DFT results

When Mg2CdSc6In3 (space group C2/m) (+2.4% biaxial strain in the (100) plane) is calculated with PBEsol, the D(E) averaged from about 0.4 eV below to about 0.4 eV above E_F is 0.884 states/eV per atom, the ΔE vs. the undeformed cell is 6.217 meV atom⁻¹ and the mean in-plane stress σ_∥ (positive = tensile) is 1.284 GPa.

We ran HISS+SOC on trigonal BaSr3Al8 (space group P3m1, trigonal) and found that its D(E) averaged from about 0.4 eV below to about 0.4 eV above E_F is 0.395 states/eV per atom.

When tetragonal VReAs (space group P4/nmm, tetragonal) is calculated with r2SCAN, the D(E) averaged from about 0.4 eV below to about 0.4 eV above E_F is 0.654 states/eV per atom and the highest phonon frequency at q = 0 for the cell used in the calculation is 353.9 cm⁻¹.

We ran optB86b-vdW on monoclinic Ti2Pt2S3Se5 (space group Pm, monoclinic) and found that its D(E) averaged from about 0.4 eV below to about 0.4 eV above E_F is 0.317 states/eV per atom.